Calculated properties

[GGA-PBE] monoclinic GaAlO3 (100), 5.9 Å slab: ionization potential = 6.83 eV
[vdW-DF-cx] TiO2(B) (C2/m), (100) surface, 11.8 Å film: ionization potential = 7.47 eV [expt.: TiO2 (anatase, I41/amd): ionisation energy 7.3 eV (valence band maximum relative to vacuum)]